{"formula": "alpha-PbF2", "sg": "Pnma", "xc": "PBE0@PBE", "theoretical band gap [eV]": 6.3, "observed": "PbF2 (cubic, Fm-3m): band gap = 5.0 eV"}
{"formula": "B2NP", "sg": "P3m1", "case": "(11-20) surface plane, 8.6 Å thick film", "xc": "HSE06@PBE", "theoretical band gap [eV]": 1.6}
{"formula": "Pb2ZrNbO6", "sg": "Fm-3m", "xc": "PBEsol", "theoretical band gap [eV]": 0.0}
{"formula": "Sc3SbTe6", "case": "sheet", "xc": "PBE", "theoretical band gap [eV]": 0.5}